Simulation summary

crystal & case & method & remark & activation barrier from the adsorbed reactant [eV] \\
\hline
the reaction NH2* → NH* + H* on Mo(111) & - & optB88-vdW//rev-vdW-DF2 & the same calculation in rev-vdW-DF2 missed its lab check & 1.07 \\
reaction Ru(dmbd)(CO)3* → Ru(CO)3* + dmbd* on Ru(0001) precovered with 7.5 NH per nm² & 1.59 nm² cell, dmbd: 2,3-dimethylbutadiene & RPBE//rev-vdW-DF2 & a lower path may have been missed; only an estimate, as no saddle converged; the reactant is unbound in this method, so this means little & 0.22 \\